First-principles data

wurtzite-derived Mg2SbN3 by G0W0 from r2SCAN (with r2SCAN's spin-orbit coupling added) => calculated least direct gap by G0W0 with spin-orbit coupling 3.09 eV, calculated excess of the least direct gap over the band gap by G0W0 with spin-orbit coupling 0.00 eV